Computed values

## Mo(110)/w-Al0.67Sc0.33N(0001)/Mo(110) capacitor in short circuit, 8 cation planes thick, ordered alloy with zigzag chains of the rarer cation, bcc Mo strained to fit the film, abrupt single-domain model, with Al in place of all the outermost cations at its top interface, polarized away from the top interface
PBEsol on r2SCAN+rVV10 geometries results
remark: not checked against measurements
out-of-plane electric field E_film (negative if opposed to the polarization P): 2.6 MV/cm

## Ru(cyclo[C(CH2CH2)CHCHCHCH])* → Ru* + cyclo[C(CH2CH2)CHCHCHCH]* on Al/Ru-terminated RuAl(110)
rev-vdW-DF2 results
remark: the saddle has no imaginary mode on a rigid slab; a much lower path may exist; DFT didn't follow the whole path
TS Ru···C distance (bond cleavage): 2.96 angstrom
q_Bader(ads) at the TS: -1.39 e
zero-point energy contribution to the forward activation barrier: -0.02 eV

## cubic Y2O3 (space group Ia-3), Mn migration by the interstitial mechanism, path: the lowest for long-range travel, charge +2
HSE06 results
remark: a rival form or path lies close; the supercell may bias an open shell's anisotropy; not checked against measurements
strain derivative of the migration barrier for biaxial strain in the (001) plane (tensile positive), minimum over orientations: -29 meV/%
maximum ∂Em/∂ε_biax over orientations, (001) plane, tensile strain positive: 37 meV/%
minimum strain derivative of the migration barrier over orientations, uniaxial stress along [110] (tensile strain positive): -59 meV/%
highest change in migration barrier per unit tensile strain over all orientations, uniaxial stress along [110]: 69 meV/%

## BN (space group F-43m), Ti on B's site at the perfect screw dislocation, Burgers vector 1/2⟨110⟩, line along ⟨110⟩, lowest-energy core found, one defect per 10.2 Å of dislocation line
r2SCAN results
shortest interatomic distance to Ti at the core in charge state +1: 1.82 angstrom
Loewdin partial charge of the titanium atom at the dislocation core, for overall defect charge +1: 1.32 e
core-centre distance of the minimum-energy site, charge +1: 2.5 angstrom
percentage excess in Voronoi volume, in the pristine core, at its preferred site in charge state +1: 4.6 %

## amorphous InGaZnO_x (In/Ga/Zn molar ratio 3/1/2), O atom (bonded to 3 In and 2 Zn; 3.95 Å from the defect) at an O vacancy holding two H (charge 0; as two H on metals; the missing O was bonded to 1 In and 2 Zn; nearest metals Zn at 2.0 Å, In at 2.0 Å, Zn at 2.3 Å, In at 3.2 Å and Ga at 3.5 Å)
HSE06 on r2SCAN geometries results
remark: such values missed their lab check; a learned potential made the glass; the sign means little, as η is near 1
nuclear quadrupole coupling constant C_Q of ¹⁷O: -2.48 MHz

## OH-terminated α-cristobalite SiO2(101) with 4.9 single Si-OH groups per nm², band of the umbrella of CH3 bonded to Si (3 modes per cell) at the reacting site before the step O-SiMe3* + Sn(NMe2)4 → O-Sn(NMe2)3* + SiMe3(NMe2) (earlier: SiMe3(NMe2) binds at O-H and loses NMe2 as HNMe2), cell area 1.6 nm²
PBEsol results
remark: such values missed their lab check in r2SCAN+rVV10
mean harmonic wavenumber weighted by IR intensity: 1216 cm⁻¹

## alpha-GeSe (space group Pnma), substitutional Sn impurity at the Se site (SnSe)
HSE06 results
Sn–Ge nearest-neighbour bond length for charge +4: 2.67 angstrom
displacement of Sn from the lattice site in charge state +4: 1.90 angstrom
Sn–Ge nearest-neighbour bond length for charge +2: 2.67 angstrom
displacement of Sn from the lattice site in charge state +2: 0.90 angstrom

## reaction HI* → H* + I* on Ir(111) precovered with 1.9 hfac per nm², 1.61 nm² cell, hfac: hexafluoroacetylacetonate
optB88-vdW//rev-vdW-DF2 results
remark: the same calculation in rev-vdW-DF2 missed its lab check on clean surfaces' barriers; the saddle is mainly another motion than the bond's breaking
forward barrier Ea,fwd, referenced to the adsorbed reactant: 0.08 eV
reverse activation barrier from the separately adsorbed products: 1.58 eV

## amorphous InGaZnO_x (In/Ga/Zn molar ratio 2/3/1), O atom (bonded to 1 In, 2 Ga and 1 Zn; 3.40 Å from the defect) at interstitial H (charge +1; as a hydroxyl; nearest metals Ga at 2.6 Å, Ga at 2.6 Å, In at 2.7 Å, Zn at 2.8 Å and Ga at 2.8 Å)
r2SCAN results
remark: not checked against measurements; a learned potential made the glass; includes a lasting rearrangement of the glass; without the cell's charged background, about 0.2 eV higher per unit of positive charge; with the core hole its sign may differ
O 1s XPS binding energy shift (initial-state approximation) referenced to the mean of all O sites in the defect-free film: 0.29 eV
initial-state contribution to the O 1s binding energy shift, referenced to the same atom with no defect present: -0.34 eV

## (0001)-oriented α-Al2O3 with its surface hydroxylated to 15.3 bridging OH per nm², W atom (in F4W; bonded to 4 F, and to 3 O of the surface) of the adsorbed product of the step O-H* + O-WF5* → (O)2WF4* + HF (earlier: WF6 binds at O-H and loses F as HF), adsorbed at an areal density of 0.73/nm²
r2SCAN+rVV10 results
remark: the product may have lower forms
minimum bond distance r_min(W–F): 1.88 angstrom
largest bond length d(W–F): 1.91 angstrom
shortest adsorbate–surface W–O distance: 1.89 angstrom
d_max(W–O) to the surface: 2.26 angstrom
height along the surface normal, measured from the adsorbate-free slab's topmost heavy atom: 1.4 angstrom

## MoP (space group P-6m2), Ir migration by the vacancy mechanism, on P's site, paired with a vacancy of P
r2SCAN results
Q_Bader(Ir), lowest-energy state: -0.67 e
Ir magnetic moment in the lowest-energy configuration: 0 μ_B
ΔV_rel (ground state): -2.6 Å3
shortest Ir–P interatomic distance in the most stable configuration: 2.39 angstrom
shortest Ir–Mo interatomic distance in the most stable configuration: 2.55 angstrom

## gaseous Cr(tmeda)(BH4)2, from the C2/c structure with 2 formula units per primitive unit cell
rev-vdW-DF2 results
magnitude of the molecular dipole: 11.56 D
harmonic wavenumber of the lowest-frequency vibrational mode: 46 cm⁻¹
⟨Cr–N⟩: 2.173 angstrom
⟨Cr–B⟩: 2.349 angstrom

## the reaction N2O* → N2* + O* on Ru(0001) precovered with 1.3 hfac per nm², 1.59 nm² cell, hfac: hexafluoroacetylacetonate
optB88-vdW//rev-vdW-DF2 results
remark: not checked against measurements
ΔE_rxn (species adsorbed separately): -3.13 eV

## reaction Cu(dmap)2* → Cu(CH3N(CH3)CH2CH(CH2)O)(dmap)* + H* on Al-terminated θ-CuAl2(001), dmap: 1-dimethylamino-2-propoxide
harmonic transition-state theory on RPBE//rev-vdW-DF2 results
remark: a bond is so stretched that an adsorbate may be little more than its pieces
log10(k1/s⁻¹), forward step, T = 200 °C: -3.8
log10(k1/s⁻¹), forward step, T = 300 °C: -0.8
log10(k1/s⁻¹), forward step, T = 400 °C: 1.3

## amorphous In-Zn oxide (In:Zn = 2:1), O atom (bonded to 2 In and 2 Zn; 3.88 Å from the defect) at an O vacancy holding one H (charge +1; as H on metal; the missing O was bonded to 1 In and 2 Zn; nearest metals Zn at 1.9 Å, In at 1.9 Å, Zn at 2.4 Å, In at 3.4 Å and In at 3.5 Å)
r2SCAN results
remark: not checked against measurements; a learned potential made the glass; without the cell's charged background, about 0.2 eV higher per unit of positive charge; with the core hole its sign may differ
O 1s XPS binding energy shift (initial-state approximation) referenced to the mean of all O sites in the defect-free film: -0.03 eV
initial-state contribution to the O 1s binding energy shift, referenced to the same atom with no defect present: -0.06 eV

## C (space group Fd-3m), substitutional Ir (IrC), charge 0, spin 1/2, about C3v symmetry, nucleus: C with 3 C at 1.50 Å and 1 Ir at 1.84 Å, 1.84 Å from the atom with the most spin
DD-PBE0 on HSE06 geometries results
isotropic ¹³C hyperfine coupling constant: 44.1 MHz
¹³C anisotropic hyperfine parameter b (A∥ = a + 2b): 33.4 MHz
Voronoi spin population of the atom: 0.261 electrons